{"formula": "clean Ta(110)", "case": "ordered monolayer of the carboxylic acid C12H25NO2 (R-COOH → RCOO* + ½ H2, R = 11-aminoundecyl), coverage 5.21 molecules nm⁻², 2 per surface cell", "xc": "rev-vdW-DF2", "remark": "a carboxylate has bent over, and binds through its carbon too", "number of gauche dihedrals in the tail chains [per cell]": 0, "mean number of adsorbate–substrate bonds [per molecule]": 8, "mean d(O_mol–Ta_surf) [Å]": 2.25, "mean d(C_mol–Ta_surf) [Å]": 2.53}
{"formula": "Si(110), with one H on each top Si atom", "case": "ordered monolayer of the alkyne C10H18 (Si-H* + R-C≡CH → Si-CH=CHR*, R = octyl), 3.19 molecules per nm², 2 per cell", "xc": "rev-vdW-DF2", "number of gauche dihedrals in the tail chains [per cell]": 0, "mean number of adsorbate–substrate bonds [per molecule]": 1, "mean d(C_mol–Si_surf) [Å]": 1.87}
{"formula": "unfunctionalized RuO₂(110)", "case": "ordered monolayer of the amine C8H19N (R-NH2 → RNH2*, R = octyl), coverage 2.55 molecules nm⁻², 1 per surface cell", "xc": "rev-vdW-DF2", "remark": "r2SCAN+rVV10's magnetism here may be an artefact; without spin, though the layer may be magnetic", "number of gauche dihedrals in the tail chains [per cell]": 0, "mean number of adsorbate–substrate bonds [per molecule]": 1, "d(N_mol–Ru_surf) [Å]": 2.14}
{"formula": "bare Co(0001)", "case": "ordered monolayer of the carboxylic acid C13H23F3O2 (R-COOH → RCOO* + ½ H2, R = 12,12,12-trifluorododecyl), 4.76 molecules per nm², 1 per cell", "xc": "rev-vdW-DF2", "number of gauche dihedrals in the tail chains [per cell]": 0, "mean number of adsorbate–substrate bonds [per molecule]": 2, "mean d(O_mol–Co_surf) [Å]": 1.98}
{"formula": "unfunctionalized GaN(101̄0)", "case": "ordered monolayer of the carboxylic acid C13H23F3O2 (R-COOH → RCOO* + H*, R = 12,12,12-trifluorododecyl, H* on a surface anion), coverage 3.04 molecules nm⁻², 1 per surface cell", "xc": "rev-vdW-DF2", "number of gauche dihedrals in the tail chains [per cell]": 0, "mean number of adsorbate–substrate bonds [per molecule]": 2, "mean d(O_mol–Ga_surf) [Å]": 1.98}
{"formula": "unfunctionalized ZrN(100)", "case": "ordered monolayer of the carboxylic acid C19H38O2 (R-COOH → RCOO* + ½ H2, R = octadecyl), coverage 3.18 molecules nm⁻², 1 per surface cell", "xc": "rev-vdW-DF2", "number of gauche dihedrals in the tail chains [per cell]": 0, "mean number of adsorbate–substrate bonds [per molecule]": 2, "mean d(O_mol–Zr_surf) [Å]": 2.21}
{"formula": "unfunctionalized AlN(101̄0)", "case": "ordered monolayer of the carboxylic acid C9H18O2 (R-COOH → RCOO* + H*, R = octyl, H* on a surface anion), coverage 4.32 molecules nm⁻², 2 per surface cell", "xc": "rev-vdW-DF2", "number of gauche dihedrals in the tail chains [per cell]": 0, "mean number of adsorbate–substrate bonds [per molecule]": 1.5, "mean d(O_mol–Al_surf) [Å]": 1.84}
{"formula": "clean Rh(111)", "case": "ordered monolayer of the alcohol C12H26O (R-OH → RO* + ½ H2, R = dodecyl), coverage 4.6 molecules nm⁻², 2 per surface cell", "xc": "rev-vdW-DF2", "number of gauche dihedrals in the tail chains [per cell]": 0, "mean number of adsorbate–substrate bonds [per molecule]": 2.5, "mean d(O_mol–Rh_surf) [Å]": 2.14}
{"formula": "clean Ag(111)", "case": "ordered monolayer of the thiol C11H24OS (R-SH → RS* + ½ H2, R = 11-hydroxyundecyl), coverage 4.63 molecules nm⁻², 1 per surface cell", "xc": "rev-vdW-DF2", "remark": "without the metal adatoms that real thiolates bind", "number of gauche dihedrals in the tail chains [per cell]": 0, "mean number of adsorbate–substrate bonds [per molecule]": 2, "mean d(S_mol–Ag_surf) [Å]": 2.53}
{"formula": "bare m-HfO₂(001) surface", "case": "ordered monolayer of the thiol C6H5F9S (R-SH → RS* + H*, R = 1H,1H,2H,2H-perfluorohexyl, H* on a surface anion), coverage 1.9 molecules nm⁻², 1 per surface cell", "xc": "rev-vdW-DF2", "remark": "includes a rearrangement of the surface", "number of gauche dihedrals in the tail chains [per cell]": 0, "mean number of adsorbate–substrate bonds [per molecule]": 2, "mean d(S_mol–Hf_surf) [Å]": 2.67}
{"formula": "β-Si₃N₄(0001) surface with 6.0 OH/nm² and 6.0 NH/nm²", "case": "ordered monolayer of the silanetriol C11H27NO3Si (O-H* + R-Si(OH)3 → O-Si(OH)2R* + H2O, R = 11-aminoundecyl), coverage 2 molecules nm⁻², 1 per surface cell", "xc": "rev-vdW-DF2", "remark": "the silanes aren't cross-linked", "number of gauche dihedrals in the tail chains [per cell]": 0, "mean number of adsorbate–substrate bonds [per molecule]": 1, "d(Si_mol–O_surf) [Å]": 1.67}
{"formula": "clean Pt(111)", "case": "ordered monolayer of the thiol C11H24OS (R-SH → RS* + ½ H2, R = 11-hydroxyundecyl), coverage 5 molecules nm⁻², 1 per surface cell", "xc": "rev-vdW-DF2", "number of gauche dihedrals in the tail chains [per cell]": 0, "mean number of adsorbate–substrate bonds [per molecule]": 2, "mean d(S_mol–Pt_surf) [Å]": 2.33}